{"formula": "diamond (C)", "case": "interstitial Fe atom, neutral, 2 unpaired electrons, 1e20 defects/cm³", "xc": "r2SCAN + T-matrix and Boltzmann transport", "remark": "this method missed its lab check; leaves out scattering by the defect's spin or reorientation", "mean phonon-defect scattering rate (4 THz) [ns⁻¹]": 3.6, "mean phonon-defect scattering rate (6 THz) [ns⁻¹]": 45, "mean phonon-defect scattering rate (8 THz) [ns⁻¹]": 500, "mean phonon-defect scattering rate (12 THz) [ns⁻¹]": 180, "mean phonon-defect scattering rate (16 THz) [ns⁻¹]": 220, "mean phonon-defect scattering rate (24 THz) [ns⁻¹]": 210}
{"formula": "rock salt MgO", "case": "substitutional S on the O site, neutral, 1e20 defects/cm³", "xc": "r2SCAN + T-matrix and Boltzmann transport", "remark": "this method missed its lab check", "mean phonon-defect scattering rate (2 THz) [ns⁻¹]": 0.13, "mean phonon-defect scattering rate (3 THz) [ns⁻¹]": 0.83, "mean phonon-defect scattering rate (4 THz) [ns⁻¹]": 3.6, "mean phonon-defect scattering rate (6 THz) [ns⁻¹]": 57, "mean phonon-defect scattering rate (8 THz) [ns⁻¹]": 200, "mean phonon-defect scattering rate (12 THz) [ns⁻¹]": 190}